First-principles data

compound	system	theory	remark	result
Co4 cluster adsorbed on clean RuAl(110)	most stable configuration found, no reaction with the surface	r2SCAN+rVV10	this method missed its lab check; a larger cell may hold a lower, longer shape; the program warned about an electronic state; the slab's magnetism may be an artefact	island binding energy per atom with respect to well-separated adatoms (> 0 if bound) 0.27 eV; energy to remove one atom from the cluster as an isolated adatom 0.63 eV; per-atom atomization energy of the supported cluster, to free atoms and the bare surface 4.27 eV; dissociation energy into adsorbed 2-atom and 2-atom clusters 1.17 eV
Nb_3 on F-terminated TiN(111), F filling every site of the next N layer	most stable isomer identified, with any surface reaction	PBEsol	the same calculation in r2SCAN+rVV10 missed its lab check; it reacts with the surface, and a lower structure may well be missing; an idealized termination	island binding energy per atom with respect to well-separated adatoms (> 0 if bound) 2.10 eV; formation energy per metal atom (reference: bulk metal) 2.35 eV
6-atom magnesium cluster on the bare (0001) face of β-Si$_3$N$_4$	most stable configuration found, no reaction with the surface	HSE06+D3(BJ)//r2SCAN+rVV10	the same calculation in r2SCAN+rVV10 missed its lab check; the intact adatom is only metastable; the program warned about an electronic state; the surface is metastable, as it has a lower form; the flat form isn't level	island binding energy per atom with respect to well-separated adatoms (> 0 if bound) -0.33 eV
Au_2/1T-SnS$_2$ (monolayer)	most stable configuration found, no reaction with the surface	PBEsol	the same calculation in r2SCAN+rVV10 missed its lab check; rests on an intact structure that is metastable against reacting with the surface	island binding energy per atom with respect to well-separated adatoms (> 0 if bound) 0.25 eV; energy to remove one atom from the cluster as an isolated adatom 0.50 eV
3-atom In cluster on CH$_3$-terminated Si(111), with one CH$_3$ per top-layer Si atom	most stable configuration found, no reaction with the surface	rev-vdW-DF2	the same calculation in r2SCAN+rVV10 missed its lab check	island binding energy per atom with respect to well-separated adatoms (> 0 if bound) 0.85 eV; energy to remove one atom from the cluster as an isolated adatom 1.33 eV; per-atom atomization energy of the supported cluster, to free atoms and the bare surface 1.10 eV
Zn_2/ML-MoS$_2$ (ML = monolayer)	most stable configuration found, no reaction with the surface	HSE06+D3(BJ)//r2SCAN+rVV10	the same calculation in r2SCAN+rVV10 missed its lab check	island binding energy per atom with respect to well-separated adatoms (> 0 if bound) -0.05 eV; energy to remove one atom from the cluster as an isolated adatom -0.11 eV; per-atom atomization energy of the supported cluster, to free atoms and the bare surface 0.36 eV
W6 cluster adsorbed on clean GaN(10$\bar{1}$0)	most stable configuration found, no reaction with the surface	PBEsol	the same calculation in r2SCAN+rVV10 missed its lab check; the intact adatom is only metastable; a larger cell may hold a lower, longer shape	island binding energy per atom with respect to well-separated adatoms (> 0 if bound) 1.71 eV